Crystal & Symmetry & System & Method & Remark & Result \\
\hline
molybdenite (moly disulfide) & P6$_{3}$/mmc & C–vacancy complex (C$_\text{S}$–V$_\text{S}$), 2H polytype, at the measured lattice, charge -1, Cs but nearly C3v symmetry, local vibrational mode: the 3rd highest of 3 & hybrid DFT (HSE06) & - & harmonic wavenumber 540 cm-1 \\
α-cristobalite SiO$_{2}$(101) with a single-silanol density of 4.9 nm⁻² & - & band of the antisymmetric N-C stretch of CH3 bonded to N (mixed with the rock of CH3 bonded to N; the lower in wavenumber of 2 such; one mode per cell) at the reacting site after the step O-HfCl3* + Me2NNH2 → O-HfCl2(NHNMe2)* + HCl (earlier: HfCl4 binds at O-H and loses Cl as HCl), cell covering 1.6 square nanometres & rev-vdW-DF2 & such values missed their lab check in r2SCAN+rVV10; the product may have lower forms & harmonic wavenumber 984 cm-1 \\
gallium monoarsenide (GaAs) & - & Si–vacancy complex (Si$_\text{Ga}$–V$_\text{As}$), charge 0, Cs symmetry, local vibrational mode: the highest of 3 & PBEsol at r²SCAN's lattice & - & harmonic wavenumber (64-site cell, one k-point) 303 cm-1 \\
bare Ir(111) & - & band of the antisymmetric Mo-Cl stretch of Cl bonded to Ir and Mo (one mode per cell) at the reacting site after the step MoOCl4 → MoOCl3* + Cl*, 1.0 nm² cell & DFT-PBEsol & such values missed their lab check in r2SCAN+rVV10; the product may have lower forms & harmonic wavenumber 315 cm-1 \\
hydroxylated m-ZrO$_{2}$($\bar{1}$11) surface at a bridging OH coverage of 4.5 nm⁻² & - & band of the O-H stretch of hydrogen-bonded OH bonded to two Zr (one mode per cell) at the reacting site after the step O-H* + HfCl4 → O-HfCl3* + HCl, cell covering 1.3 square nanometres & DFT-PBEsol & such values missed their lab check in r2SCAN+rVV10; the product may have lower forms & harmonic wavenumber 3483 cm-1 \\
hexagonal La2O3 & P-3m1 & N on O's site next to Si on La's site, charge -2, at a 6-fold site of O, C1 but nearly Cs symmetry, local vibrational mode: the 3rd highest of 3, mainly a stretch of O-Si & PBEsol at r²SCAN's lattice & its lab check passed, but had no case like this & harmonic wavenumber 568 cm-1 \\
otherwise H-passivated (111) surface of Si & - & band of the rock of BH3 bonded to Si (2 modes per cell) at the reacting site after the step B2H6(g) → BH3* + BH3(g) (at two neighbouring top atoms (bare Si and bare Si)), cell covering 1.2 square nanometres & rev-vdW-DF2 & the product may have lower forms & harmonic wavenumber (intensity-weighted mean) 569 cm-1 \\
bare Au(111) & - & band of the antisymmetric C-H stretch of CH3 bonded to N (4 modes per cell) at the reacting site after the step SiMe3(NMe2) → SiMe3* + NMe2*, 1.2 nm² cell & rev-vdW-DF2 & such values missed their lab check in r2SCAN+rVV10; the real surface's full reconstruction is left out; the product may have lower forms & harmonic wavenumber (intensity-weighted mean) 2930 cm-1 \\